Calculated properties

Crystal & Symmetry & Theory & Formation energy [eV atom⁻¹] \\
\hline
RuOF2 & Cmmm & r2SCAN & -1.62 \\
BaNd$_{2}$S$_{4}$ & Pnma & r2SCAN+rVV10 & -2.45 \\
Hg$_{2}$AlBr$_{2}$Cl$_{3}$ & P2$_{1}$ & r2SCAN+rVV10 & -1.13 \\
Co$_{2}$GeSi$_{3}$ & R$\bar{3}$m & r2SCAN & -0.28 \\
CoZn & P4/mmm & r2SCAN & 0.01 \\
ZrNTe & P4/nmm & r2SCAN & -1.21 \\
Ba5Ru2O9I2 & R3m & r2SCAN+rVV10 & -2.32 \\
Sr2BiGaO6 & P21/c & HSE06 & -1.99 \\
Ta$_{35}$AgTe$_{5}$Se$_{5}$ & P4 & r2SCAN+rVV10 & -0.22 \\
Mg$_{2}$SnTe$_{2}$I$_{2}$ & R$\bar{3}$m & r2SCAN+rVV10 & -0.86 \\
Zn(IO$_{3}$)$_{2}$ & Pa$\bar{3}$ & r2SCAN & -0.59 \\
Nb$_{4}$WReB$_{4}$ & P4/m & r2SCAN & -0.71 \\
Cu3OCl & P213 & r2SCAN+rVV10 & -0.31 \\
NaTa$_{13}$Bi$_{2}$ & P4/mmm & r2SCAN+rVV10 & -0.01 \\
Ca$_{2}$PbZrSi$_{2}$O$_{10}$ & P$\bar{1}$ & r2SCAN & -2.92 \\
Co$_{3}$GeAs$_{2}$ & P$\bar{6}$2m & r2SCAN & 0.02 \\
BiMg$_{2}$ZnTe$_{5}$ & P3m1 & rev-vdW-DF2 & -0.43 \\
AgTaO$_{3}$ & C2/m & HSE06 & -2.12 \\
HfCoAs & Pnma & r2SCAN & -0.77 \\
Y$_{16}$CdSi$_{11}$ & P$\bar{4}$ & r2SCAN & -0.76 \\
PmCo$_{2}$Si$_{2}$ & I4/mmm & r2SCAN & -0.72 \\
GeSi11C12 & P31m & r2SCAN+rVV10 & -0.27 \\
TlBa$_{6}$Lu$_{2}$Ta$_{3}$O$_{18}$ & P$\bar{3}$ & r2SCAN & -3.22 \\
Mg$_{2}$Zn$_{3}$O$_{5}$ & Pna2$_{1}$ & HSE06 & -2.01 \\